{"formula": "Sr₅Cr₂N₆", "sg": "C2/c, no. 15", "xc": "DFT-r2SCAN", "electron density-of-states effective mass [m_e]": 0.95, "CB effective density of states at 300 K [cm^-3]": 2.3e+19, "ΔE to next CB (same spin) [eV]": 0.29, "hole effective mass m_p* [m_e]": 3.6, "effective hole mass for density of states calculations [m_e]": 4.2, "effective density of states at the valence band edge at 300 K [cm^-3]": 2.2e+20}